First-principles data

Ni2SbAs3 in Pm
functional: r²SCAN
interband contribution to ε2 at 3 eV: 21
interband contribution to ε2 at 5 eV: 7.5

V2PtN in R-3m
functional: r²SCAN
interband contribution to ε2 at 0.5 eV: 76
interband contribution to ε2 at 0.75 eV: 46
interband contribution to ε2 at 1 eV: 43
interband contribution to ε2 at 1.25 eV: 40
interband contribution to ε2 at 1.5 eV: 36
interband contribution to ε2 at 2 eV: 30

Ta5Mn in P4/mmm
functional: r²SCAN
interband contribution to ε2 at 0.5 eV: 87
interband contribution to ε2 at 0.75 eV: 37
interband contribution to ε2 at 1 eV: 20
interband contribution to ε2 at 1.25 eV: 21
interband contribution to ε2 at 1.5 eV: 25
interband contribution to ε2 at 2 eV: 22

Yb5Ag3 in I4/mcm
functional: r²SCAN
interband contribution to ε2 at 3 eV: 5.1
interband contribution to ε2 at 5 eV: 2.4

LaTaN2 in R-3m
functional: r²SCAN
interband contribution to ε2 at 0.5 eV: 54
interband contribution to ε2 at 0.75 eV: 24
interband contribution to ε2 at 1 eV: 22
interband contribution to ε2 at 1.25 eV: 21
interband contribution to ε2 at 1.5 eV: 24
interband contribution to ε2 at 2 eV: 7.9

SnBi2As3 in I4/mmm
functional: r2SCAN+rVV10
interband contribution to ε2 at 0.5 eV: 238
interband contribution to ε2 at 0.75 eV: 173
interband contribution to ε2 at 1 eV: 123
interband contribution to ε2 at 1.25 eV: 94
interband contribution to ε2 at 1.5 eV: 62
interband contribution to ε2 at 2 eV: 22

TiCoAs in Pnma
functional: r²SCAN
interband contribution to ε2 at 0.5 eV: 38
interband contribution to ε2 at 0.75 eV: 38
interband contribution to ε2 at 1 eV: 43
interband contribution to ε2 at 1.25 eV: 39
interband contribution to ε2 at 1.5 eV: 29
interband contribution to ε2 at 2 eV: 22

TiPd6In5 in Cmmm
functional: r²SCAN
interband contribution to ε2 at 0.5 eV: 76
interband contribution to ε2 at 0.75 eV: 48
interband contribution to ε2 at 1 eV: 37
interband contribution to ε2 at 1.25 eV: 33
interband contribution to ε2 at 1.5 eV: 31
interband contribution to ε2 at 2 eV: 19

YMgIn2 in P4/mmm
functional: r²SCAN
interband contribution to ε2 at 3 eV: 9.8
interband contribution to ε2 at 5 eV: 7.9

Zr2Nb2Ru in I4/mmm
functional: r²SCAN
interband contribution to ε2 at 0.5 eV: 99
interband contribution to ε2 at 0.75 eV: 62
interband contribution to ε2 at 1 eV: 39
interband contribution to ε2 at 1.25 eV: 34
interband contribution to ε2 at 1.5 eV: 27
interband contribution to ε2 at 2 eV: 26

RuRh in P-3m1
functional: r²SCAN
interband contribution to ε2 at 0.5 eV: 106
interband contribution to ε2 at 0.75 eV: 89
interband contribution to ε2 at 1 eV: 88
interband contribution to ε2 at 1.25 eV: 60
interband contribution to ε2 at 1.5 eV: 53
interband contribution to ε2 at 2 eV: 50

Mg3Rh5Si6 in Pmmn
functional: r²SCAN
interband contribution to ε2 at 3 eV: 13
interband contribution to ε2 at 5 eV: 6.9

SrHfPt2 in P4/mmm
functional: r²SCAN
interband contribution to ε2 at 3 eV: 8.6
interband contribution to ε2 at 5 eV: 9.8

LaPtCuSn2 in P2_1/m
functional: r²SCAN
interband contribution to ε2 at 3 eV: 11
interband contribution to ε2 at 5 eV: 7.8

ZrTiTe4 in C2/m
functional: r2SCAN+rVV10
interband contribution to ε2 at 3 eV: 10
interband contribution to ε2 at 5 eV: 7.4

L21 Cu2TiAl
functional: r²SCAN
interband contribution to ε2 at 3 eV: 10
interband contribution to ε2 at 5 eV: 15